{"compound": "amorphous WO3 with 4.1 OH per nm² (a model of tungsten's native oxide), carrying the product of O-H* + Mo(cht)(CO)3 → O-Mo(CO)3(cht·H)*", "system": "reaction Mo(CO)3(cht·H)* + H2 → Mo(CO)2(cht·H)(H2)* + CO, at a gas pressure of 10 Pa, in a 1.46 nm² simulation cell", "method": "transition-state theory on HSE06-D3(BJ)//r2SCAN+rVV10", "remark": "not checked against measurements; one patch of a glass that a learned potential made; the precursor's own reaction is doubtful; with estimated vibrations", "log10 of the rate constant of the reaction from the adsorbed state in s⁻¹ (250 °C)": -1.5}
{"compound": "a-MoO₃ with 4.1 OH/nm² (Mo native oxide model)", "system": "reaction [C2H3O2]* + MoCl5 → Cl* + [C2H3O2]MoCl4* at a full inhibitor layer of acetic acid (bound by AcOH + OH* → C2H3O2* + H2O; 4.1 per nm²), at a gas pressure of 10 Pa, in a 1.46 nm² simulation cell", "method": "transition-state theory on HSE06-D3(BJ)//r2SCAN+rVV10", "remark": "not checked against measurements; a structure isn't fully relaxed; from a constrained structure, not a true saddle; one patch of a glass that a learned potential made; the reference layer relaxed to a lower form; with estimated vibrations", "log10 of the rate constant of the reaction from the adsorbed state in s⁻¹ (400 °C)": 5.7}
{"compound": "methylated amorphous SiO2 (a model of SiOCH), with 2.8 Si-CH3 and 1.4 OH per nm², carrying the product of O-H* + CoCp(CO)2 → O-Co(CO)2* + CpH", "system": "reaction Co(CO)2* + H2 → CoH(CO)2* + H* (with that H on an atom that held the fragment), at a gas pressure of 10 Pa, in a 1.45 nm² simulation cell", "method": "transition-state theory on optB88-vdW//r2SCAN+rVV10", "remark": "not checked against measurements; one patch of a glass that a learned potential made; the slab may have a lower form; with estimated vibrations", "log10 of the rate constant of the reaction from the adsorbed state in s⁻¹ (250 °C)": 8.2}
{"compound": "non-crystalline RuO₂ skin on Ru(0001) carrying 3.8 OH groups per nm² (native oxide of ruthenium, modelled)", "system": "reaction HfCp(OMe)3 → Hf(C5H5)(OMe)2* + OMe* (HfCp(OMe)3 = (cyclopentadienyl)trimethoxohafnium), at a gas pressure of 10 Pa, in a 1.57 nm² simulation cell", "method": "transition-state theory on rev-vdW-DF2//r2SCAN+rVV10", "remark": "this method missed its lab check on sticking probabilities; includes a change of the surface's moments; includes a rearrangement of the surface; its electronic state is in doubt; one patch of a glass that a learned potential made; the saddle may be that of another motion; with estimated vibrations", "log10 of the rate constant of the reaction from the adsorbed state in s⁻¹ (250 °C)": -1.9}
{"compound": "amorphous Si₂N₂O (1.7 NH₂/nm², 3.4 OH/nm², 3.4 NH/nm²)", "system": "reaction Mo(PhEt)2 → Mo(PhEt)* + PhEt (Mo(PhEt)2 = bis(ethylbenzene)molybdenum), at a gas pressure of 10 Pa, in a 1.18 nm² simulation cell", "method": "transition-state theory on HSE06-D3(BJ)//r2SCAN+rVV10", "remark": "r2SCAN+rVV10 missed its lab check on sticking probabilities; a lower path may exist; a spin crossing wasn't calculated; a structure isn't fully relaxed; crowded by its periodic images; its edge-sharing tetrahedra may be unusually reactive; one patch of a glass that a learned potential made; the products lie above the transition state; the saddle may be that of another motion; the slab has a lower form; with estimated vibrations", "log10 of the rate constant of the reaction from the adsorbed state in s⁻¹ (250 °C)": -16.9}
{"compound": "a-HfO₂ with a surface OH coverage of 6.7 per nm²", "system": "reaction [C3H4F3S]* + HfCl4 → Cl* + [C3H4F3S]HfCl3 at a full inhibitor layer of CF3C2H4SH (bound by CF3C2H4SH + OH* → C3H4SF3* + H2O; 3.3 per nm²), less one molecule per cell,, at a gas pressure of 10 Pa, in a 1.19 nm² simulation cell", "method": "transition-state theory on ωB97M-V//r2SCAN+rVV10", "remark": "not checked against measurements; from a constrained structure, not a true saddle; one patch of a glass that a learned potential made; the constraint may raise the top; the products lie above the transition state; with estimated vibrations", "log10 of the rate constant of the reaction from the adsorbed state in s⁻¹ (250 °C)": -3.2}
{"compound": "clean (100) surface of TiN", "system": "reaction MoO2Cl2 → MoO2Cl* + Cl* at a full inhibitor layer of pyridine (bound by pyridine → C5H4N* + ½ H2; 4.5 per nm²), at a gas pressure of 10 Pa, in a 1.78 nm² simulation cell", "method": "transition-state theory on rev-vdW-DF2//r2SCAN+rVV10", "remark": "not checked against measurements; from a constrained structure, not a true saddle; the adsorbed precursor is ionized, so this holds only at about one per cell; the top may be a constrained point on the way into the layer; with estimated vibrations", "log10 of the rate constant of the reaction from the adsorbed state in s⁻¹ (400 °C)": 4.9, "log10 of the forward rate per site in s⁻¹, ignoring the reverse reaction (400 °C)": -1.6}
{"compound": "clean ruthenium (0001) surface", "system": "reaction [C5H14NSi]* + Hf(MeCp)2Me2 → Me* + [C5H14NSi]Hf(MeCp)2Me* (Hf(MeCp)2Me2 = dimethylbis(methylcyclopentadienyl)hafnium) at a full inhibitor layer of (dimethylamino)trimethylsilane (bound by SiMe3(NMe2) → SiC5H14N* + ½ H2; 1.9 per nm²), at a gas pressure of 10 Pa, in a 1.57 nm² simulation cell", "method": "transition-state theory on rev-vdW-DF2//r2SCAN+rVV10", "remark": "not checked against measurements; from a constrained structure, not a true saddle; the top may be a constrained point on the way into the layer; with estimated vibrations", "log10 of the rate constant of the reaction from the adsorbed state in s⁻¹ (250 °C)": 2.8}
{"compound": "W(110), with half a layer of O in threefold hollows (2×1)", "system": "reaction MoCl5 → MoCl4* + Cl* at a full inhibitor layer of aniline (bound by aniline → C6H6N* + ½ H2; 3.5 per nm²), less one molecule per cell,, 1.70 nm² cell, gas at 10 Pa", "method": "transition-state theory on optB88-vdW//r2SCAN+rVV10", "remark": "not checked against measurements; an unconfirmed saddle; its electronic state is in doubt; with estimated vibrations", "log10 of the rate constant of the reaction from the adsorbed state in s⁻¹ (400 °C)": 9.2}
{"compound": "clean molybdenum (110) surface", "system": "reaction Ru(tmm)(CO)3 → Ru(tmm)(CO)2* + CO* (Ru(tmm)(CO)3 = tricarbonyl(trimethylenemethane)ruthenium) at a full inhibitor layer of acetic acid (bound by AcOH → C2H3O* + O* + ½ H2; 3.9 per nm²), less one molecule per cell,, at a gas pressure of 10 Pa, in a 1.54 nm² simulation cell", "method": "transition-state theory on optB88-vdW//r2SCAN+rVV10", "remark": "not checked against measurements; from a constrained structure, not a true saddle; the inhibitors move aside, over an unknown barrier; the top is only an upper limit; the top may be a constrained point on the way into the layer; with estimated vibrations", "log10 of the rate constant of the reaction from the adsorbed state in s⁻¹ (250 °C)": -0.9}
{"compound": "clean cobalt (0001) surface", "system": "reaction CoCp2 → Co(C5H5)* + C5H5* (CoCp2 = bis(cyclopentadienyl)cobalt) at a full inhibitor layer of acetic acid (bound by AcOH → C2H3O2* + ½ H2; 6.8 per nm²), less one molecule per cell,, at a gas pressure of 10 Pa, in a 1.47 nm² simulation cell", "method": "transition-state theory on rev-vdW-DF2//r2SCAN+rVV10", "remark": "not checked against measurements; a structure isn't fully relaxed; from a constrained structure, not a true saddle; its electronic state is in doubt; the inhibitors move aside, over an unknown barrier; with estimated vibrations", "log10 of the rate constant of the reaction from the adsorbed state in s⁻¹ (250 °C)": -31.3}
{"compound": "amorphous Al₂O₃ surface with 7.2 F atoms per nm²", "system": "reaction F* + Hf(NEtMe)4 → NEtMe* + HfF(NEtMe)3 (Hf(NEtMe)4 = tetrakis(ethylmethylamido)hafnium), at a gas pressure of 10 Pa, in a 2.22 nm² simulation cell", "method": "transition-state theory on rev-vdW-DF2//r2SCAN+rVV10", "remark": "this method missed its lab check on sticking probabilities; a lower path may exist; includes a rearrangement of the surface; one patch of a glass that a learned potential made; the saddle may be that of another motion; the slab has a lower form; with estimated vibrations", "log10 of the rate constant of the reaction from the adsorbed state in s⁻¹ (250 °C)": -11.6}
{"compound": "2×1 reconstruction of the Si₀.₅Ge₀.₅ (100) surface terminated with one hydrogen per dimerized atom", "system": "reaction Si3H8 → SiH(SiH3)2* + H* (opening one of the surface's Si-Ge bonds), at a gas pressure of 10 Pa, in a 1.22 nm² simulation cell", "method": "transition-state theory on optB88-vdW//r2SCAN+rVV10", "remark": "r2SCAN+rVV10 missed its lab check on sticking probabilities; one random arrangement of the alloy; with estimated vibrations", "log10 of the rate constant of the reaction from the adsorbed state in s⁻¹ (250 °C)": -4.7}
{"compound": "bare Cu(111)", "system": "reaction TiI4 → TiI3* + I* at a full inhibitor layer of butanethiol (bound by BuSH → C4H9S* + ½ H2; 6.1 per nm²), less one molecule per cell,, 1.48 nm² cell, gas at 10 Pa", "method": "transition-state theory on optB88-vdW//r2SCAN+rVV10", "remark": "not checked against measurements; an inhibitor lifts off the surface, over an unknown barrier; from a constrained structure, not a true saddle; includes a rearrangement of the surface; other bonds change too; the inhibitors move aside, over an unknown barrier; the top may be a constrained point on the way into the layer; with estimated vibrations", "log10 of the rate constant of the reaction from the adsorbed state in s⁻¹ (400 °C)": -2.5}
{"compound": "a-InGaZnO₄ with a surface OH coverage of 6.9 per nm²", "system": "reaction [C6H5N]H* + Ru(EtCp)2 → [C6H5N]Ru(EtCp)* + EtCpH (Ru(EtCp)2 = bis(ethylcyclopentadienyl)ruthenium) at a full inhibitor layer of aniline (bound by aniline + OH* → C6H6N* + H2O; 4.3 per nm²), at a gas pressure of 10 Pa, in a 1.16 nm² simulation cell", "method": "transition-state theory on HSE06-D3(BJ)//r2SCAN+rVV10", "remark": "not checked against measurements; from a constrained structure, not a true saddle; its electronic state is in doubt; one patch of a glass that a learned potential made; the slab has a lower form; with estimated vibrations", "log10 of the rate constant of the reaction from the adsorbed state in s⁻¹ (250 °C)": -54.4}
{"compound": "Si(100)-(2×1), with one H on each dimer atom, carrying the product of Ru(dmbd)(CO)3 → Ru(dmbd)(CO)2* + CO", "system": "reaction Ru(dmbd)(CO)2* + H2 → Ru(dmbd)(CO)(H2)* + CO, 1.18 nm² cell, gas at 10 Pa", "method": "transition-state theory on ωB97M-V//r2SCAN+rVV10", "remark": "not checked against measurements; other bonds change too", "log10 of the rate constant of the reaction from the adsorbed state in s⁻¹ (250 °C)": -4.0}